Computed values

[HSE06 on r2SCAN geometries] Ge-doped GaP (F-43m, 6.25% of P sites substituted, 1.5×10²¹ cm⁻³), periodic neutral impurities, r2SCAN lattice of the undoped host, spin-orbit coupling neglected (remark: not checked against measurements): fraction of spectral weight remaining in the unfolded band at the Fermi surface (FS) = 64 %, Ge character of the band at the Fermi surface = 15 %, site-projected band weight at the Fermi surface (replaced atom, before doping) = 4.5 %
[r2SCAN+rVV10] regular Si-N bond near the interface of nitrided SiO2 on the polar faces of 4H-SiC, 0.3 Å into the amorphous SiO2 from interface 1, the Si face, (0001), of 4H-SiC against nitrided SiO2, total charge 0, reaction: Si-N + HF → Si-F + H-N (remark: one path at one site in one model; an end point may not be fully relaxed; more than one step, with one saddle converged; the path dips below its start; not checked against measurements): Ea (forward) = 1.21 eV
[r2SCAN+rVV10//rev-vdW-DF2] reaction WOCl4* → WOCl3* + Cl* on Si-terminated tetragonal WSi2(112) precovered with 4.8 CH3 per nm², surface cell area 1.24 nm² (remark: the same calculation in rev-vdW-DF2 missed its lab check on clean surfaces' barriers; includes a transfer of charge that depends on the cell, and is probably overstated; the surface itself rearranges; the layer rearranges into a higher form than its reference, and a lower one may exist; DFT didn't follow the whole path): forward barrier Ea,fwd, referenced to the adsorbed reactant = 1.27 eV
[r2SCAN+rVV10] fluorine-terminated bixbyite-type In2O3(111) with a F surface density of 3.4 nm⁻², reaction In(OH)2* + F* + H2O(g) → In(OH)3* + HF(g) at a top In atom (originally bonded to 3 O and 3 F), 1.78 nm² surface cell (remark: not checked against measurements): reaction energy of the ligand's uptake = 0.26 eV
[PBEsol ΔSCF on r2SCAN+rVV10 geometries] bare cubic TaN(100), distorted, Cl atom (in Cl2Ge; bonded to Ge, and to Ta of the surface; one of 2 alike) of reacted GeCl4 (split into Cl2Ge (on Ta) and 2 × Cl (on Ta)), coverage 0.65 per nm² (remark: its lab check passed, but had no case like this; the thin slab distorts; the surface is metastable, as it has a lower form; the slab is probably too thin, so it may be 0.4 eV off; other products may be lower): Cl 2p3/2 core-level binding energy relative to EF (calibrated against one experimental peak) = 198.91 eV
[RPBE//r2SCAN+rVV10] SnF4(001), ligand transfer F* + AlCl(CH3)2 → Cl* + AlF(CH3)2, which hands Cl to a top Sn atom (originally bonded to 6 F), 1.65 nm² surface cell (remark: r2SCAN+rVV10 missed its lab check on barriers; a higher saddle may lie on the way): barrier height measured from the adsorbed state = 0.59 eV, energy of the transition state relative to the isolated reactants = -0.37 eV, reverse barrier height referenced to the adsorbed products = 0.31 eV, maximum energy climb along the path through desorption, from any state to a later one = 0.59 eV
[r2SCAN] Al3 Cu2 (No. 164), O at a vacancy of Cu near Cu on Al's site, in place of one Al atom on the 2d site (remark: not checked against measurements): formation energy relative to that of interstitial O next to a vacancy of Al, vacancy on the 2d Al site = -1.29 eV
[ωB97M-V//r2SCAN+rVV10] HfF4(100) with a single extra HfF4 formula unit, reaction Hf* + 4 F* + 3 CH3OH(g) → HfF(OCH3)3(g) + 3 HF(g) at the added Hf atom (originally bonded to 6 F), 1.52 nm² surface cell (remark: r2SCAN+rVV10 missed its lab check on which materials etch): net reaction energy per atom removed = 3.40 eV
[RPBE//rev-vdW-DF2] conversion of adsorbed Mo((CH3)3CN)2(N(CH3)2)2 into Mo((CH3)3CN)2(CH3NCH2)(N(CH3)2) and an H atom, both adsorbed, on molybdenum (321) precovered by 5.4 Si atoms per square nanometre, surface cell area 1.67 nm² (remark: the clean surface's value is doubtful): change in apparent activation energy relative to the clean surface, both measured from the gas phase = 1.58 eV
[ωB97X-D3(BJ)] gaseous Hf(OSi(NH2)3)(CH3)2Cp: dipole moment = 2.86 D
[rev-vdW-DF2] HCOO adsorbed on the (111) face of iridium already covered with 1.9 cyclopentadienyl ligands per square nanometer, surface cell area 1.61 nm² (remark: this method missed its lab check on clean surfaces; the layer has a lower arrangement that the search missed; the clean surface's cell may differ in width): ΔE_ads relative to the clean surface (positive = weaker adsorption) = 0.04 eV
[binary-encounter-Bethe (BEB) theory on G0W0 levels//ωB97X-D3(BJ)] gaseous AlMe2(CF3), name: dimethyl(trifluoromethyl)aluminium (remark: not checked against measurements): electron-impact TICS at 12 eV = 0.189 Å², electron-impact TICS at 15 eV = 0.977 Å², electron-impact TICS at 20 eV = 3.75 Å², electron-impact TICS at 30 eV = 8.34 Å², electron-impact TICS at 50 eV = 12.5 Å², electron-impact TICS at 70 eV = 13.8 Å²